DFT results

Calculations on an O vacancy in amorphous InGaZnO4 of low density (4.75 g/cm³) (mean over 3 sites with 3 In around the O site) with HSE06 (remark: a learned potential made the glass; not checked against measurements; the RPA puts such levels lower in energy) yield a transition level below conduction band (+2/0) of 0.50 eV. With transition-state theory on optB88-vdW//r2SCAN+rVV10, we obtain for the reaction C2H5O* + H2 → EtOH + H* at a full inhibitor layer of ethanol (bound by EtOH + OH* → C2H5O* + H2O; 3.4 per nm²) on amorphous SiO2 with 4.1×10¹⁴ OH/cm² (surface cell area 1.45 nm², p = 10 Pa) (remark: r2SCAN+rVV10 missed its lab check on layers' densities and losses; one patch of a glass that a learned potential made; the saddle covers only part of the step; the slab has a lower form) a Arrhenius activation energy of the reaction from the adsorbed state (250 °C) of 2.31 eV, a log10 of the rate constant of the reaction from the adsorbed state in s⁻¹ (250 °C) of -12.1, a log10 of the reverse rate constant in s⁻¹ (250 °C) of -0.2 and a log10 of the reaction probability per collision (250 °C) of -23.7. Calculations on atomic carbon occupying a subsurface interstice of the stepped Ir(211) facet (1.4 C atoms/nm², lowest-energy site within 2.15 Å below the surface) with rev-vdW-DF2 yield a largest displacement of a host atom of 0.94 Å and a strain energy of the host lattice of 1.83 eV. Calculations on B2 adsorbed on Mo(321) with r2SCAN+rVV10//rev-vdW-DF2 (remark: the same calculation in rev-vdW-DF2 missed its lab check) yield a formation energy (against BH3(g) and H2(g)) of -3.05 eV. Calculations on an isolated slab with 5 metal-atom layers built from bulk ferroelectric Pca21 Hf0.5Zr0.5O2 in the (001) orientation (clean slab, c as the polar axis, Hf layers alternating with Zr layers, sides named by the initial, as-cut polarization) with HSE06 on r2SCAN+rVV10 geometries (remark: not checked against measurements) yield an energy of the crystal that it was cut from relative to the bulk monoclinic (P21/c) phase of 67.1 meV per cation. Calculations on AlCl3 adsorbed on a full inhibitor layer of (dimethylamino)trimethylsilane (bound by SiMe3(NMe2) → SiC5H14N* + ½ H2; 2.0 per nm²), less one molecule per cell, on bare W(110) surface (in-plane cell area 1.48 nm²) with transition-state theory on r2SCAN+rVV10 (remark: not checked against measurements; with estimated vibrations) yield a Arrhenius activation energy of molecular desorption (250 °C) of 3.02 eV, a log10 of the prefactor of molecular desorption in s⁻¹ (250 °C) of 16.7, a log10 of the rate constant of molecular desorption in s⁻¹ (150 °C) of -19.3, a log10 of the rate constant of molecular desorption in s⁻¹ (250 °C) of -12.4 and a log10 of the rate constant of molecular desorption in s⁻¹ (350 °C) of -7.7. Calculations on polar orthorhombic (Pca21) ZrO2 with La on 12.5% of the cation sites, Ce on 6.25% of the cation sites and compensating vacancies on 3.12% of the O sites (stress-free, one quasi-random Zr26La4Ce2O62 cell, single domain, axis 1 the long one and 3 along the polarization as counted from fluorite) with r2SCAN (remark: not checked against measurements; the polar phase is strongly distorted) yield an elastic constant C11 of 302 GPa, an elastic constant C22 of 357 GPa, an elastic constant C33 of 356 GPa, an elastic constant C23 of 131 GPa, an elastic constant C13 of 105 GPa and an elastic constant C12 of 117 GPa. With r2SCAN, we obtain for C on O's site next to N on O's site in monoclinic HfO2 (P21/c) (charge +3, on the O site with 3 Hf at 2.04 to 2.14 Å) a Bader charge of Hf (one atom 3.0 Å from the defect's centre) of 2.63 e, a Bader charge of Hf (one atom 3.1 Å from the defect's centre) of 2.64 e, a Bader charge of O (mean over 2 atoms 3.2 Å from the defect's centre) of -1.29 e, a Bader charge of O (one atom 3.5 Å from the defect's centre) of -1.35 e, a Bader charge of Hf (one atom 3.5 Å from the defect's centre) of 2.64 e and a Bader charge of O (one atom 3.6 Å from the defect's centre) of -1.29 e. Calculations on an O atom (bonded to 2 In and 1 Zn; to 2 In and 2 Zn without the defect; 3.21 Å from the defect) at interstitial H (charge -1; as a hydroxyl; nearest metals In at 2.5 Å, Zn at 2.7 Å, In at 2.7 Å, In at 2.8 Å and Zn at 3.1 Å) in amorphous mixed oxide of indium, gallium and zinc in the atomic proportions 3:1:1 with LAK on r2SCAN geometries (remark: such values missed their lab check; a learned potential made the glass; it may ionize in a larger cell; metals trap two of the electrons, and in HSE06 such forms are almost never as stable as charge +1) yield a quadrupole coupling C_Q of ¹⁷O of 3.21 MHz. Calculations on the gas-phase dissociation HfH(vinyl)3 → Hf(vinyl)3 + H with CCSD(T)//ωB97X-D3(BJ) (remark: not checked against measurements) yield a bond dissociation energy at 0 K of 3.34 eV. With PBEsol at r2SCAN's lattice, we obtain for a pair made of germanium at a substitutional site and a hydrogen interstitial defect in Si (elemental silicon) (charge +1, nearly C3v symmetry, local vibrational mode: the only one, an asymmetric Si-H-Ge stretch) (remark: the structure may be metastable in r2SCAN; rough, as the stretch pulls hard on its neighbours) a harmonic wavenumber (64-site cell, one k-point) of 1954 cm-1. With r2SCAN ΔSCF on r2SCAN+rVV10 geometries, we obtain for a surface N atom (bonded to 2 H and Al, and to Al of the adsorbate; donating 2 H bonds to N; level with the adsorbate-free surface's top heavy atom) beside the adsorbed product of the step N-AlMeCl* + NH3 → N-AlCl(NH2)* + CH4 (earlier: AlMe2Cl monomer binds at N-H and loses Me as CH4) on AlN(10-10) with coadsorbed NH2 and H, one on each first-layer Al and N atom, respectively (adsorbate coverage of 1.08 per nm²) (remark: its lab check passed, but had no case like this; the product may have lower forms) a core-level N 1s binding energy (from the vacuum level of the adsorbate-free surface, calibrated to one measured line) of 402.84 eV, a core-level N 1s binding-energy shift (relative to the substrate's own line) of 1.98 eV, an initial-state part of the N 1s shift (relative to the substrate's own line) of 0.91 eV and a final-state (screening) part of the N 1s shift (relative to the substrate's own line) of 1.07 eV. With optB88-vdW//r2SCAN+rVV10, we obtain for the reaction [CH3S]* + Ru(EtCp)2 → EtCp* + [CH3S]Ru(EtCp) (Ru(EtCp)2 = bis(ethylcyclopentadienyl)ruthenium) at a full inhibitor layer of methanethiol (bound by MeSH → CH3S* + ½ H2; 6.3 per nm²) on bare Ru(0001) surface (in-plane cell area 1.57 nm²) (remark: not checked against measurements; from a constrained structure, not a true saddle) a transition-state energy (relative to the separated reactants) of 3.81 eV and an activation barrier (from the adsorbed state) of 4.49 eV. Calculations on MnP-type palladium monosilicide (J ∥ [010] on (001), single crystal, Fuchs-Sondheimer-type diffuse surfaces with p = 0) with r2SCAN + a Boltzmann size-effect model (remark: not checked against measurements; its bulk resistivity comes from a calculation that missed its lab check) yield a thin-film resistivity at 295 K (5 nm thick) of 31.0 μΩ cm, a thin-film resistivity at 295 K (10 nm thick) of 24.1 μΩ cm and a thin-film resistivity at 295 K (20 nm thick) of 20.4 μΩ cm. With DLPNO-CCSD(T)/CBS//B3LYP-D4 plus ωB97M-V/SMD solvation with no outer waters, we obtain for the complexation equilibrium [Pd(H2O)4]²⁺ + C6H4N3⁻ ⇌ [Pd(C6H4N3)(H2O)3]⁺ + H2O in water (ligand, in any protonation state: benzotriazole) (remark: the same calculation in ωB97M-V/SMD missed its lab check; the method's mean absolute error on like measurements is 9.5 log units) a log10 of the binding constant at 25 °C of 22.4. With r2SCAN+rVV10//rev-vdW-DF2, we obtain for the dissociation of adsorbed BCl3 into adsorbed BCl2 and Cl on Co(0001) (remark: the same calculation in rev-vdW-DF2 missed its lab check) an activation barrier from the adsorbed reactant of 0.03 eV and an energy of the transition state relative to the gas-phase reactant of -1.47 eV. Calculations on a fluorine substitutional on oxygen in tetragonal lead(II) titanate (P4mm) (Wyckoff 1b, 1 × Ti at ⟨d⟩ = 1.76 Å, all Δμ = 0 relative to the elements) with rev-vdW-DF2 with HSE06 band edges (remark: not checked against measurements) yield a formation energy with Fermi level in mid gap of -0.81 eV and a most stable charge with Fermi level in mid gap of 1 e. With PBEsol, we obtain for KAu4In6 (P-6m2) (crystal structure from r2SCAN) a product ρλ of resistivity and mean free path (constant mean free path, along a) of 21.3 ×10⁻¹⁶ Ω m², a product ρλ of resistivity and mean free path (constant mean free path, along c) of 13.2 ×10⁻¹⁶ Ω m² and a product ρλ of resistivity and mean free path (constant mean free path, from the conductivity's mean over directions) of 17.7 ×10⁻¹⁶ Ω m². Calculations on the removal of one chlorine atom from an isolated RuOCl molecule to leave RuO with B2GP-PLYP-D3(BJ)//ωB97X-D3(BJ) (remark: not checked against measurements; a ground state's spin is unsure) yield a bond dissociation energy at 0 K of 3.59 eV. Calculations on the reaction Ir(CH3)(CO)3* + H* → Ir(CO)3* + CH4* on the Al/Ir-terminated IrAl(110) surface with rev-vdW-DF2 (remark: this method puts whole depositions too far uphill) yield a reaction energy (each species adsorbed separately) of -0.09 eV. With one-shot HSE06 on r2SCAN+rVV10 orbitals and geometries, we obtain for an isolated slab with 12 metal-atom layers built from bulk ferroelectric Pca21 ZrO2 in the (101) orientation (polarization along c, per 37 Å² cell: 3 H2O on each side, 1 H⁺ removed from the positive side and added to the negative side) (remark: not checked against measurements; rough, as the bare film leaves this phase) an energy change from the bare film (per cell, taking up H2O, negative if favorable) of -8.104 eV. With HSE06 (relaxed in HSE06), we obtain for H at an interstitial site in amorphous In-Zn oxide (In:Zn = 5:1 at. ratio) (realization no. 3 of the 174-atom cell, electron chemical potential at the CBM, atomic reference ½H2) (remark: a learned potential made the glass; not checked against measurements) a formation energy at the most stable site (charge +1) of -1.65 eV and a formation energy at the most stable site (charge -1, counting only the hydride at -1) of 0.77 eV. Calculations on the aqueous conversion of [Ce(H3SiO4)(H2O)7]²⁺ (dodecahedral, doublet, ligand bound by 1 O, protonated at O ×3) to [Ce(H3SiO4)(H2O)8]²⁺ (capped square antiprismatic, doublet, ligand bound by 1 O, protonated at O ×3) (balanced by liquid water; ligand, in any protonation state: silicate) with r2SCAN-D4/SMD//B3LYP-D4 with no outer waters (remark: not checked against measurements; Ce's f orbital was held fixed, which can move it by several kJ/mol) yield a standard Gibbs energy change at 25 °C of 11.7 kJ/mol. With transition-state theory on rev-vdW-DF2//r2SCAN+rVV10, we obtain for the reaction RuCp2 → C10H9Ru* + H* (by C-H scission; RuCp2 = bis(cyclopentadienyl)ruthenium) at a full inhibitor layer of acetylacetone (enol) (bound by Hacac → C5H7O2* + ½ H2; 2.7 per nm²), less one molecule per cell, on bare Cu(111) (1.48 nm² cell, gas at 10 Pa) (remark: not checked against measurements; the inhibitors move aside, over an unknown barrier; with estimated vibrations) a Arrhenius activation energy of the reaction from the adsorbed state (250 °C) of 1.32 eV, a log10 of the rate constant of the reaction from the adsorbed state in s⁻¹ (250 °C) of 0.0, a log10 of the reverse rate constant in s⁻¹ (250 °C) of 4.9 and a log10 of the reaction probability per collision (250 °C) of -9.3.